DFT results

Al$_3$Y (space group P6$_3$/mmc) by r2SCAN + defect scattering theory (remark: not checked against measurements; this defect holds the excess only above a site fraction of about 9e-10 at 400 °C) -> residual resistivity per at.% excess Y in the dilute limit, with Y_Al antisite defects 44.7 μΩ·cm